cubic Cu₃GaN (space group Pm3̄m) | PBEsol | calculated density: 7.587 g cm⁻³ | mean nearest-neighbour (NN) spacing: 2.120 angstrom | a-axis length: 3.916 angstrom | mean bond length between the Cu site and its 2 nearest neighbours: 1.958 angstrom
orthorhombic zinc metasilicate (space group Imm2), ε_[100] = +1.2%, uniaxial | rigid-ion Morse (force field) | strain energy Es: 1.121 meV/atom | σ_uniaxial (tensile > 0): 3.233 GPa
tetragonal NbMoCo₆ (space group P4/mmm) | PET-OMat-S (machine-learned potential) | C44: 151.2 GPa | VRH Poisson's ratio: 0.270 | longitudinal wave velocity of the polycrystalline aggregate: 6.232 km s⁻¹ | polycrystalline shear wave velocity: 3.498 km s⁻¹ | Debye characteristic temperature from elastic data: 509.2 K
tetragonal bilayer strontium ruthenate (space group I4/mmm), ε_[110] = -0.75%, uniaxial | PBE | mean transverse strain ε_trans: 0.230 %
monoclinic Bi₂In₄SeTe₈ (space group Cm) | PBE+D3(BJ) | atomic volume: 30.8 Å³/atom
MgAl2O4 (space group R3m) | PBE | hole eff. mass (directional harmonic avg.): 1.960 m₀
monoclinic W₅Mo₂C₇ (space group Cm), ε_[001] = +3.6%, uniaxial | vdW-DF-cx | density of states within about 0.4 eV of the Fermi energy: 0.183 states/eV per atom
monoclinic HfTaNb₂N₄ (space group P2/m) | RPBE (remark: doubtful: it includes the strain energy of another functional's geometry) | heat of formation: -0.95 eV atom⁻¹
platinum, (001) plane strained biaxially by -1.5% | WC | density of states within about 0.2 eV of the Fermi energy: 1.847 states/eV per atom | ⟨vF⟩: 4.099 10⁵ m/s
HfSnZr₂Te₈, nanosheet | PBEsol (remark: doubtful: it includes the strain energy of another functional's geometry) | heat of formation: -0.58 eV atom⁻¹
double perovskite cesium silver indium bromide | AM05 (remark: doubtful: it includes the strain energy of another functional's geometry) | heat of formation: -1.18 eV atom⁻¹
tetragonal ordered Hf₀.₅Zr₀.₅C (space group P4/mmm), ε_[001] = -3.6%, uniaxial | r2SCAN | wavenumber of the lowest-lying optical phonon at the Brillouin zone centre (negative if imaginary): 192.2 cm-1
Ga3AlSb4 (space group Amm2), +1% uniaxial strain along [010] | PET-MAD-S 1.6 (machine-learned potential) | atomic volume: 29.2 Å³/atom
α-titanium (space group P6₃/mmc), (0001)-plane biaxial strain: +1%, cell clamped out of plane | MEAM (force field) (remark: without LO-TO splitting) | highest-frequency Γ mode without LO–TO splitting: 210 cm-1
trigonal ordered Sn₀.₀₆₂₅Ge₀.₅₆₂₅Si₀.₃₇₅ (space group P3m1), (0001) plane strained biaxially by -2.4% | PBE | ε⊥ (normal to the (0001) plane): 1.029 %
rhombohedral ordered Mg₀.₁₂₅Zn₀.₈₇₅O (space group R3m) | PBE | a-axis length: 3.272 angstrom | cell length c: 64.01 angstrom | calculated density: 5.118 g cm⁻³ | mean nearest-neighbour (NN) spacing: 2.001 angstrom | minimum first-shell coordination distance d_min of Mg: 1.987 angstrom | longest Mg bond length in the first coordination shell: 1.991 angstrom